First-principles data

Crystal & Case & Functional & Ga-As internuclear distance across the new bond in the optimized product structure [angstrom] & C-Ga internuclear distance across the new bond in the optimized product structure [angstrom] \\
\hline
clean GaAs(001) β2(2×4) & reaction Ga(C2H5)3(g) → Ga(C2H5)2* + C2H5* (dissociative adsorption; Ga(C2H5)2 goes to the As atom and C2H5 to the Ga atom) at a threefold atom at the trench's edge and the dimer atom that it bears (bare Ga and bare As), 2.55 nm² simulation cell & r²SCAN+rVV10 & 2.43 & 1.98 \\